Calculated properties

r2SCAN+rVV10 run on orthorhombic Ba2Sn(111) surface [Pnma] finished: γ_surf = 0.58 J m⁻²
r2SCAN run on orthorhombic TiWNi6(010) surface [Pmm2] finished: r2SCAN molecular adsorption energy of H2O = -0.94 eV